Task: estimate the PET-OMAD-S (machine-learned potential) result for In₂Ga₂AsSb₃ [R-3m].
Answer: V/N 24.0 A^3/atom